{"compound": "hydroxylated α-cristobalite SiO2(101) (single silanols, 4.9 OH/nm²)", "system": "reaction O-SiHMe(OEt)* + H2O → O-SiHMe(OH)* + EtOH (co-reactant's ligand exchange; following O-H* + SiHMe(OEt)2 → O-SiHMe(OEt)* + EtOH; the grafted Si is bonded to one O of the surface), periodic cell with a 1.63 nm² cross section", "method": "transition-state theory on rev-vdW-DF2//r²SCAN+rVV10", "remark": "r2SCAN+rVV10 missed its lab check on barriers; a higher saddle may lie on the way", "log10 of the rate of crossing the barrier in s⁻¹ (from the gas at 1 Torr, per free site, 100 °C)": -4.9, "log10 of the rate of crossing the barrier in s⁻¹ (from the gas at 1 Torr, per free site, 200 °C)": -3.8, "log10 of the rate of crossing the barrier in s⁻¹ (from the gas at 1 Torr, per free site, 300 °C)": -3.2, "log10 of the rate of crossing the barrier in s⁻¹ (from the gas at 1 Torr, per free site, 400 °C)": -2.7, "log10 of the rate constant of crossing the barrier in s⁻¹ (from the adsorbed state, 100 °C)": -2.6, "log10 of the rate constant of crossing the barrier in s⁻¹ (from the adsorbed state, 200 °C)": 0.3}